C2N4O4Te3 (C2/c) (+2% uniaxial strain along [100]) was studied in r2SCAN+D3(BJ), where its calculated energy gap equals 0.67 eV.
ScPTe (P4/nmm, #129) was studied in r2SCAN+SOC, where its calculated energy gap equals 0.00 eV.
Within HSE, Hf₂MoPt (P4/mmm, #123) is found to have a calculated energy gap of 0.00 eV.
Ca₂HfTiO₆ (P4/mbm, #127) was studied in DD-RSH-CAM, where its calculated energy gap equals 5.04 eV.